Calculated properties

* ZrO2 glass, Pt interstitial, site-to-site average: HSE06 (remark: this method missed its lab check; a learned potential made the glass) vertical level above valence band (charge +3 to +2) 2.26 eV, vertical level below conduction band (charge +3 to +2) 2.95 eV, vertical level above valence band (charge +2 to +1) 4.72 eV, vertical level below conduction band (charge +2 to +1) 0.50 eV
* GeO2 glass, C dopant on an O site, site-to-site average: HSE06 (remark: this method missed its lab check; a learned potential made the glass) vertical level above valence band (charge +1 to +2) 1.10 eV, vertical level below conduction band (charge +1 to +2) 4.13 eV, vertical level above valence band (charge -1 to 0) 1.77 eV, vertical level below conduction band (charge -1 to 0) 3.48 eV, vertical level above valence band (charge -2 to -1) 3.18 eV, vertical level below conduction band (charge -2 to -1) 2.09 eV